compound; symmetry; case; functional; vacuum work function [eV]
W2Mo (110); No. 67; 3.8-Å-thick slab; DFT-PBE; 4.21